Computed values

Calculations on CdHgS2 [P3m1] with GW (G0W0 from PBE) yield a calculated E_gap of 0.6 eV.
Calculations on Sc3YGa2N6 [Cm] with GGA-PBEsol yield an average electron effective mass of 0.30 m_e.